When Si–N hydrolysis at Si(OH)₂-NH in cyclic Si(OH)₂NH(SiH₂NH)₂ (silicon nitride cluster model, aq, H₃PO₄-assisted) (associative pathway, 3 additional explicit waters, etchant concentration 1 mol/L) is calculated with LC-ωPBE-D3(BJ)/SMD//B3LYP-D4 (remark: this method missed its lab check; ωB97M-V's Si-N barriers are far below those from measured etch rates), the Gibbs free energy of activation ΔG‡ at 25 °C for the greatest climb from the reactants or any previously reached minimum is 38.1 kJ/mol and the per-bond log10 TST rate (rate in s⁻¹) for 1 M etchant at T = 25 °C is 6.1.